Q: What does r2SCAN give for ScTm$_3$Te$_6$ (C2/m, monoclinic)?
A: The static dielectric constant is 21.9.

Q: What does the Bethe-Salpeter equation (on r2SCAN's bands) give for Ga$_2$BaAs$_2$O$_7$ (R$\bar{3}$, rhombohedral) (gap: G0W0)?
A: The lowest singlet exciton binding energy from the Bethe–Salpeter equation is 1.338 eV, the energy separation from S$_1$ to the first bright excitonic state is 0.000 meV, the splitting between the lowest singlet and the first non-dark singlet is 0.000 meV, the total oscillator strength density of the lowest-lying bright exciton is 4.60 per nm³, the first bright exciton's oscillator strength in its most strongly absorbed polarisation is 6.9 per nm³ and the exciton singlet–triplet splitting is 829.5 meV.

Q: What does r2SCAN give for TaCsO$_3$ (R3m, rhombohedral)?
A: The total magnetic moment per atom is 0.00 μB/atom.

When Ta2O5 (phase not stated) is measured, the refractive index is 2.24 (single crystal, at 514.5 nm).
Task: estimate the r2SCAN, of the electrons alone, at long wavelengths result for Ta2O5 (Cmmm).
Answer: real part of the refractive index 2.210 and Δn 0.358

Task: estimate the PBEsol result for IrRh$_4$Sc (C2/m, monoclinic) (wavelength: 633, thickness: 10).
Answer: CIE b* 9, CIELAB chroma 9, flat-surface solar absorptance 25 %, visible light transmittance of a film 10 nm thick 15 %, hyperbolic bandwidth 0.00 eV and polarization contrast in reflectance at 633 nm 4 points

Task: estimate the HSE06 result for ZrHfO$_2$Se$_2$ (R3, rhombohedral).
Answer: calculated min. direct gap 3.19 eV

Q: What does r2SCAN give for Al$_3$K$_4$Si$_3$O$_{12}$Cl sodalite?
A: The max. k_t² is 0.0 %, the maximum longitudinal piezoelectric strain coefficient is 0.1 pC/N, the e$_{33}$,max is 0.01 C/m², the max. clamped-film piezoelectric constant e31,f is 0.01 C/m², the largest g$_{33}$ over all crystal orientations is 3.2 mV m/N and the (e$_{31}$,f²/ε)_max is 0.0 GPa.

Q: What does r2SCAN give for Cu$_5$K$_2$Te$_5$ (Cmcm, orthorhombic)?
A: The mass per unit volume is 5.53 g/cc, the signed distance to the hull of all other phases (positive above) is -4 meV/atom, the cohesive energy E$_c$ is 3.15 eV per atom and the DOS at E$_F$ is 0.19 per eV per atom.